Computed values

At the VASP (PBEsol) level, +0.5%-strained InP with magnesium doping of 2×10¹³ cm⁻³ (remark: the next with an even envelope) shows a level spacing ΔE (ground to next level) of 19.7 meV.

According to DFT-r2SCAN, SD-Li₂NO₂P has a total magnetic moment per atom of 0.00 μB/atom.

At the DFT-HSE06 level, KLaBe4N4 (P4/nbm) shows a computed band gap E_g of 3.00 eV.

At the r2SCAN+rVV10 level, the (311) facet of half-Heusler RuSbV (F4̄3m) (remark: may be polar) shows a surface energy σ of 1.95 J/m^2.

At the VASP (PBEsol) level, thallium-doped SnSe with a dopant concentration of 10^19.3 cm⁻³, grown at 300 °C and anion share 1 (remark: an upper limit) shows a log10(compensating charge concentration [cm^-3]) of 12.

According to DFT-r2SCAN, the (0001) facet of vanadium gold aluminum carbide (V₆Au₄Al₂C₃) (R3̄m) has a surface energy σ of 0.79 J/m^2.

At the DFT-HSE06 level, potassium sodium vanadium oxide (KNa₂VO₄) (I4̄2m) shows a computed direct gap E_g^dir of 5.55 eV.

At the VASP (PBEsol) level, silicon containing 10^20.25 boron atoms per cm³, grown in a 10^−1 bar hydrogen atmosphere at 1200 °C and then heat-treated at 300 °C (remark: in holes, at the solubility limit) shows a log10 of the doping limit in cm⁻³ of 20.22.

At the r2SCAN+rVV10 level, the (001) facet of mercury aluminum telluride (HgAl₂Te₄) (I4̄2m) shows a VBM depth below vacuum (semi-local functional) of 4.98 eV and an E_vac − E_CBM (semilocal DFT) of 3.66 eV.

According to our DFT code (PBE), MoC on 1.8 nm HfO2 and 0.7 nm SiO2, cap plane with 1 Al and 1 Ti, oxygen plane with 3 vacant, contact plane with 4 vacant has a Vth of 1.06 V, a log₁₀ of the leakage current density through the gate stack of -12.3 A/cm², a channel charge per unit area of 7.73e-07 10¹²/cm², an EWF of 5.26 eV and a W_sep of 6.94 J/m^2.

At the DFT-r2SCAN level, europium nickel silicide (EuNi₂Si₂) (I4/mmm) shows a total magnetic moment per atom of 0.00 μB/atom.

According to DFT-r2SCAN, the Hf-Nb-Sn compound Hf₃Nb₃Sn₂ (R32) has a volume per atom of 20.1 Å³/atom.

According to DFT-r2SCAN, Th2SeS (R-3m) has a formation energy of -1.88 eV per atom.

According to DFT-r2SCAN, the Sr-Sc-Sn compound SrScSn (I4/mmm) has a theoretical density of 4.45 g/cc, a signed distance to the hull of all other phases (positive above) of 19 meV atom⁻¹, a cohesive energy (E_coh) of 3.72 eV per atom and an electronic density of states at the Fermi level N(E_F) of 0.20 per eV per atom.

At the r2SCAN+rVV10 level, Nb₂SiTe₂ (I4/mmm) shows a formation energy of -0.27 eV per atom.

According to DFT-r2SCAN, neodymium nickel antimonide (NdNi₂Sb₂) (Pnma) (remark: 4f moments left out) has a total magnetic moment per atom of 0.00 μB/atom.

According to r2SCAN+D4, 1T-PtSe₂ has a theoretical density of 9.06 g/cc and a signed distance to the hull of all other phases (positive above) of -108 meV atom⁻¹. Experiment gives PtSe2 (P-3m1) a density of 9.53 g/cm³.

According to DFT-r2SCAN, AlHgO₉P₃ (P6̄c2) has an electronic part of the relative permittivity at the r²SCAN level of 2.84.

At the Quantum ESPRESSO (PBE) level, a 10 µm zinc-blende BN layer doped at 1×10¹⁶ cm⁻³ shows a breakdown voltage of 2940 V, an electric field at α_n = 10⁴ cm⁻¹ of 7.22 MV/cm, an electron drift velocity v_n at electrical breakdown of 1.57 10⁷ cm/s and an ionization threshold energy of holes of 6.37 eV.

According to DFT-r2SCAN, potassium yttrium thorium arsenide (KYTh₃As₅) (R3m) has a volume per atom of 28.7 Å³/atom.

At the DFT-PBE level, sodium copper sulfide (NaCu₄S₄) (P3̄m1) shows a formation energy of -0.38 eV per atom.

According to r2SCAN+rVV10, the (101̄0) facet of Re-Pd compound RePd (P6̄m2) has a surface energy σ of 2.93 J/m^2.

At the r2SCAN+rVV10 level, zirconium titanium germanide (ZrTiGe) (I4/mmm) shows a total magnetic moment per atom of 0.00 μB/atom.

According to r2SCAN+rVV10, lithium strontium aluminum oxide (Li₃SrAlO₄) (P1) has a formation energy of -2.67 eV per atom.

At the DFT-PBE level, Ba2MgAl4Si (P4mm) shows a formation energy of -0.30 eV per atom.

According to HSE (33% exact exchange) defect energies in mass action, GaAs with 6% GaSb, doped with 10^19.28 cm⁻³ Be, grown at 590 °C with anion share 0.7 (remark: in holes, at the solubility limit) has a log10 of the doping limit in cm⁻³ of 19.26.

At the VASP (PBEsol with hybrid band edges) level, GaSe:Zn,Te ([Zn] = 10^18.05 cm⁻³, [Te] = 10^20.7 cm⁻³) grown at 900 °C with anion share 0.8 shows a log₁₀ of the valence-band hole concentration in cm⁻³ of 15.24 and a dopant supersaturation of -0.158 eV.

At the r2SCAN+U level, YCoO3 (Pnma) shows a theoretical density of 6.35 g/cc.

According to DFT-r2SCAN, the CH₃/Ge₂Si₁/H stack (strain +1.5%, hole sheet density 8E12 cm-2) has a Stark contribution to the band-gap shift of 23 meV and a gate-stack CET of 1.72 nm.

At the DFT-r2SCAN level, the (331) surface of YPaRu2 (Fm-3m) shows a surface energy σ of 1.13 J/m^2.

According to DFT-r2SCAN, the Ti-Nb-Sn compound Ti₄NbSn₃ (P3̄1m) (remark: the magnetic order is undecided) has a largest atomic magnetic moment of 0.08 μ_B, a μ_0M of 0.02 T, an unsigned degree of spin polarisation at E_F of 15 % and an energy change from FM to the most stable non-FM ordering of 0.0 meV per magnetic atom.

According to r2SCAN+rVV10, thallium copper scandium chloride (Tl₂CuScCl₆) (R3) has a theoretical density of 4.81 g/cc and a cohesive energy (E_coh) of 3.72 eV per atom.